Computed values

formula, space group, functional, electron-phonon coupling strength calculated with r2SCAN at a hole concentration of 0.05 per atom, logarithmic average frequency of the Eliashberg function α²F(ω) from r2SCAN with 0.05 doped holes per atom [meV], "superconducting critical temperature Tc at a hole doping of 0.05 per atom (anisotropic theory, r2SCAN) [K]", superconducting Tc at 0.05 holes/atom (r2SCAN) [K], lab value
24R-SiC, R3m, DFT-r2SCAN, 0.28, 60.0, 0.1, 0.1, SiC (phase not stated): superconducting temperature = 1.5 K (Al-doped)